Computed values

second transition state in the aqueous oxidation of the Si-Si bond of SiF3-Si(SiH3)2GeH3 (a cluster model of SiGe) by HO2⁻, 3 further explicit waters, etchant at 1 mol/L, multistep oxidation; at this point: Si-O forms, Si-Si breaks, O-O breaks and H transfer by ωB97M-V/SMD//B3LYP-D4 => WBI(Si–Si_leaving) 0.56, IAO atomic charge at the Si centre 1.83 e, leaving Si atom charge (IAO) -0.18 e
intermediate 2 of the OH⁻-induced Si-Si bond cleavage of SiF<sub>3</sub>-SiH<sub>2</sub>SiH<sub>3</sub>, a cluster model of silicon, in water, 3 further explicit waters, etchant at 1 mol/L, associative path; at this point: adduct by ωB97M-V/SMD//B3LYP-D4 => WBI(Si–Si_leaving) 0.86, IAO atomic charge at the Si centre 1.67 e, leaving Si atom charge (IAO) 0.08 e, Wiberg bond index (WBI) for the new Si-O bond 0.70
first transition state in the aqueous oxidation of the Si-Si bond of SiF3-SiF3 (a cluster model of silicon) by peracetic acid, 3 further explicit waters, etchant at 1 mol/L, multistep oxidation; at this point: Si-O forms by ωB97M-V/SMD//B3LYP-D4 => WBI(Si–Si_leaving) 0.83, IAO atomic charge at the Si centre 1.62 e, leaving Si atom charge (IAO) 1.62 e
SiF<sub>3</sub>-SiH<sub>2</sub>SiH<sub>3</sub> silicon model cluster at the second transition state of aqueous H<sub>2</sub>O<sub>2</sub> oxidation of its Si-Si bond, 3 further explicit waters, etchant at 1 mol/L, multistep oxidation; at this point: H transfer by ωB97M-V/SMD//B3LYP-D4 => WBI(Si–Si_leaving) 0.90, IAO atomic charge at the Si centre 1.65 e, leaving Si atom charge (IAO) 0.12 e
third transition state in the aqueous cleavage of the Si-Si bond of SiF3-SiH3 (a cluster model of silicon) by F⁻ with NH4⁺, 3 further explicit waters, etchant at 1 mol/L, its parts already together, associative path; at this point: Si-Si breaks by ωB97M-V/SMD//B3LYP-D4 => WBI(Si–Si_leaving) 0.06, IAO atomic charge at the Si centre 2.06 e, leaving Si atom charge (IAO) -0.27 e
the second transition state in the aqueous cleavage of the Si-Si bond of Si(SiH3)F2-SiH3 (a cluster model of silicon) by OH⁻, 1 further explicit water, etchant at 1 mol/L, associative path; at this point: Si-Si breaks and H transfer by ωB97M-V/SMD//B3LYP-D4 => WBI(Si–Si_leaving) 0.14, IAO atomic charge at the Si centre 1.59 e, leaving Si atom charge (IAO) -0.28 e
second transition state in the aqueous oxidation of the Si-Si bond of SiF-Si at a corner of a ten-atom cage cut from silicon and capped with H, as on a (111) face (a cluster model of silicon) by H2O2 with HF, 3 further explicit waters, etchant at 1 mol/L, its parts already together, multistep oxidation; at this point: Si-O forms, Si-Si breaks, O-O breaks and H transfer by ωB97M-V/SMD//B3LYP-D4 => WBI(Si–Si_leaving) 0.69, IAO atomic charge at the Si centre 0.78 e, leaving Si atom charge (IAO) 0.12 e
the second transition state in the aqueous oxidation of the Si-Si bond of Si(OH)3-SiF3 (a cluster model of silicon) by peracetic acid, 3 further explicit waters, etchant at 1 mol/L, multistep oxidation; at this point: Si-O forms, Si-Si breaks, O-O breaks and H transfer by ωB97M-V/SMD//B3LYP-D4 => WBI(Si–Si_leaving) 0.62, IAO atomic charge at the Si centre 1.49 e, leaving Si atom charge (IAO) 1.66 e, forming-bond Si–O Wiberg index 0.18
the first transition state in the aqueous cleavage of the Si-Si bond of Si(SiH3)(OH)2-SiH3 (a cluster model of silicon) by HF2⁻, 1 further explicit water, etchant at 1 mol/L, associative path; at this point: Si-F forms by ωB97M-V/SMD//B3LYP-D4 (remark: the vibrations don't confirm a saddle) => WBI(Si–Si_leaving) 0.93, IAO atomic charge at the Si centre 1.11 e, leaving Si atom charge (IAO) 0.34 e, forming-bond Si–F Wiberg index 0.16
the second transition state in the aqueous cleavage of the Si-Si bond of SiH(OH)2-SiH3 (a cluster model of silicon) by F⁻ with NH4⁺, 3 further explicit waters, etchant at 1 mol/L, its parts already together, associative path; at this point: Si-Si breaks by ωB97M-V/SMD//B3LYP-D4 => WBI(Si–Si_leaving) 0.27, IAO atomic charge at the Si centre 1.62 e, leaving Si atom charge (IAO) -0.24 e
first intermediate in the aqueous cleavage of the Si-Si bond of SiF3-SiH3 (a cluster model of silicon) by water (helped by NH3), 3 further explicit waters, etchant at 1 mol/L, associative path; at this point: adduct by ωB97M-V/SMD//B3LYP-D4 => WBI(Si–Si_leaving) 0.89, IAO atomic charge at the Si centre 1.62 e, leaving Si atom charge (IAO) 0.28 e, Wiberg bond index (WBI) for the new Si-O bond 0.72
first transition state in the aqueous cleavage of the Si-Si bond of SiF3-Si(SiH3)2GeH3 (a cluster model of SiGe) by HF, 3 further explicit waters, etchant at 1 mol/L, associative path; at this point: Si-F forms and H transfer by ωB97M-V/SMD//B3LYP-D4 => WBI(Si–Si_leaving) 0.92, IAO atomic charge at the Si centre 1.69 e, leaving Si atom charge (IAO) -0.21 e, forming-bond Si–F Wiberg index 0.13
second intermediate in the aqueous cleavage of the Si-Si bond of SiH2(NH2)-SiH3 (a cluster model of silicon-rich nitride) by HF2⁻, 3 further explicit waters, etchant at 1 mol/L, associative path; at this point: adduct by ωB97M-V/SMD//B3LYP-D4 => WBI(Si–Si_leaving) 0.85, IAO atomic charge at the Si centre 1.02 e, leaving Si atom charge (IAO) 0.20 e
the first intermediate in the aqueous cleavage of the Si-Si bond of SiHF-Si on an edge of a ten-atom cage cut from silicon and capped with H, as on a (100) face (a cluster model of silicon) by OH⁻ with N(CH3)4⁺, 3 further explicit waters, etchant at 1 mol/L, its parts already together, associative path; at this point: adduct by ωB97M-V/SMD//B3LYP-D4 => WBI(Si–Si_leaving) 0.93, IAO atomic charge at the Si centre 0.79 e, leaving Si atom charge (IAO) 0.00 e, Wiberg bond index (WBI) for the new Si-O bond 0.53
first intermediate formed when F⁻ cleaves the Si-Si bond of SiH<sub>2</sub>(SiH<sub>3</sub>)-SiH<sub>3</sub> (a cluster model of silicon) in aqueous solution, 6 further explicit waters, etchant at 1 mol/L, associative path; at this point: adduct by ωB97M-V/SMD//B3LYP-D4 => WBI(Si–Si_leaving) 0.86, IAO atomic charge at the Si centre 0.45 e, leaving Si atom charge (IAO) 0.22 e, Wiberg bond index (WBI) for the new Si-F bond 0.22
first transition state in the aqueous cleavage of the Si-Si bond of Si(SiH<sub>3</sub>)(OH)<sub>2</sub>-SiH<sub>3</sub> (a cluster model of silicon) by F⁻, 1 further explicit water, etchant at 1 mol/L, associative path; at this point: Si-F forms by ωB97M-V/SMD//B3LYP-D4 => WBI(Si–Si_leaving) 0.91, IAO atomic charge at the Si centre 1.11 e, leaving Si atom charge (IAO) 0.31 e, forming-bond Si–F Wiberg index 0.17
first intermediate in the aqueous cleavage of the Si-Si bond of Si(OH)F-Si on an edge of a ten-atom cage cut from silicon and capped with H, as on a (100) face (a cluster model of silicon) by water (helped by H3PO4), 3 further explicit waters, etchant at 1 mol/L, associative path; at this point: adduct by ωB97M-V/SMD//B3LYP-D4 => WBI(Si–Si_leaving) 0.90, IAO atomic charge at the Si centre 1.16 e, leaving Si atom charge (IAO) -0.02 e
the third intermediate in the aqueous oxidation of the Si-Si bond of Si(SiH3)F2-SiH3 (a cluster model of silicon) by HO2⁻, 1 further explicit water, etchant at 1 mol/L, multistep oxidation; at this point: adduct by ωB97M-V/SMD//B3LYP-D4 => WBI(Si–Si_leaving) 0.88, IAO atomic charge at the Si centre 1.19 e, leaving Si atom charge (IAO) 0.30 e, Wiberg bond index (WBI) for the new Si-O bond 0.51
second transition state in the aqueous oxidation of the Si-Si bond of SiH(OSiH3)(SiH3)-SiH3 (a cluster model of silicon's native oxide) by H2O2 with F⁻, 3 further explicit waters, etchant at 1 mol/L, its parts already together, multistep oxidation; at this point: Si-O forms, Si-Si breaks, O-O breaks and H transfer by ωB97M-V/SMD//B3LYP-D4 => WBI(Si–Si_leaving) 0.77, IAO atomic charge at the Si centre 0.91 e, leaving Si atom charge (IAO) 0.32 e
the third transition state in the aqueous oxidation of the Si-Si bond of SiH(OH)2-SiH3 (a cluster model of silicon) by peracetic acid with HF, 3 further explicit waters, etchant at 1 mol/L, its parts already together, multistep oxidation; at this point: 2 Si-O bonds form, Si-Si breaks and O-O breaks by ωB97M-V/SMD//B3LYP-D4 => WBI(Si–Si_leaving) 0.70, IAO atomic charge at the Si centre 1.31 e, leaving Si atom charge (IAO) 0.36 e, forming-bond Si–O Wiberg index 0.05
second transition state in the aqueous oxidation of the Si-Si bond of Si(NH2)3-SiH3 (a cluster model of silicon-rich nitride) by peracetic acid, 3 further explicit waters, etchant at 1 mol/L, multistep oxidation; at this point: 2 Si-O bonds form, Si-Si breaks and O-O breaks by ωB97M-V/SMD//B3LYP-D4 => WBI(Si–Si_leaving) 0.69, IAO atomic charge at the Si centre 1.47 e, leaving Si atom charge (IAO) 0.33 e, forming-bond Si–O Wiberg index 0.05